Simulation summary

Crystal; Symmetry; Case; Theory; Remark; Result
hydroxylated monoclinic HfO2(001), with 7.6 bridging OH per nm²; -; "Hf atom (in C7H12HfNO; bonded to O, N and 5 C, and to 3 O of the surface) of the adsorbed product of the step O-Hf(C5H5)(NMe2)2* + H2O → O-Hf(C5H5)(NMe2)(OH)* + HNMe2 (earlier: HfCp(NMe2)3 binds at O-H and loses NMe2 as HNMe2), coverage 0.95 per nm²"; r2SCAN ΔSCF on r2SCAN+rVV10 geometries; "its lab check passed, but had no case like this; its calibration, in a metal, may not carry over; the product may have lower forms; less sure for a transition metal in a compound"; core-level Hf 4f7/2 binding energy (from the vacuum level of the adsorbate-free surface, calibrated to one measured line) 21.56 eV
IrAl; Pm-3m; La migration by the vacancy mechanism, on Al's site, paired with a vacancy of Al; DFT (r2SCAN); "this method missed its lab check; the ideal crystal is unstable in this method; an upper bound"; activation energy of diffusion at a fixed vacancy concentration 1.93 eV
a-InZnO (In:Zn = 1:5); -; "Zn atom (bonded to 4 O; 2.62 Å from the defect) at interstitial H (charge +1; as a hydroxyl; nearest metals Zn at 2.4 Å, Zn at 2.6 Å, Zn at 2.6 Å, Zn at 2.8 Å and Zn at 2.9 Å)"; HSE06 on r2SCAN geometries; "such values missed their lab check; a learned potential made the glass; includes a lasting rearrangement of the glass"; quadrupole coupling C_Q of ⁶⁷Zn 23.5 MHz
alpha-Ga2O3; R-3c; Mg on Ga's site, charge +1, no free-carrier scattering, 1e20 defects/cm³, averaged over directions; r2SCAN + T-matrix and Boltzmann transport; "this method missed its lab check on dopants that give free carriers; the defect's scattering is probably a little low"; lattice thermal conductivity at 300 K (with only the defect's force-constant change) 14.0 W/(m K)